* diamond cubic silicon, substitutional platinum impurity neighboring a substitutional boron impurity, total magnetic moment 0 μB for q = +1 and 1 μB for q = 0: r2SCAN (remark: such energies were too low in their lab check) vertical transition energy for radiative electron capture, initial charge state +1 0.55 eV, optical ionization energy (vertical) for electron detrapping from charge 0 0.68 eV, vertical emission energy for recombination of a valence band hole with the defect in charge state 0 0.09 eV, E_abs for hole photoemission to the valence band from q = +1 (vertical) 0.22 eV
* α-alumina in R3̄c, No. 167, hydrogen interstitial defect neighboring hafnium replacing aluminum, total magnetic moment 0 μB for q = 0 and 1 μB for q = -1: HISS (remark: such values missed their lab check) vertical transition energy for radiative electron capture, initial charge state 0 0.08 eV, optical ionization energy (vertical) for electron detrapping from charge -1 2.39 eV, vertical emission energy for recombination of a valence band hole with the defect in charge state -1 7.05 eV, E_abs for hole photoemission to the valence band from q = 0 (vertical) 9.36 eV
* rhombohedral lanthanum aluminate in R3̄c, No. 167, vacancy on the lanthanum sublattice, total magnetic moment 2 μB for q = -1 and 1 μB for q = -2: HSE06 (remark: such energies were too low in their lab check) vertical transition energy for radiative electron capture, initial charge state -1 3.60 eV, E_abs for hole photoemission to the valence band from q = -1 (vertical) 1.86 eV
* ZB gallium arsenide, vacancy on the arsenic sublattice neighboring beryllium replacing gallium, spin moment 1 μB at q = +1, 0 μB at q = 0, metastable structure at q = +1 and 0: HSE06 (remark: one charge is never the lowest (negative U); such energies were too low in their lab check) vertical transition energy for radiative electron capture, initial charge state +1 0.50 eV, E_abs for hole photoemission to the valence band from q = +1 (vertical) 0.85 eV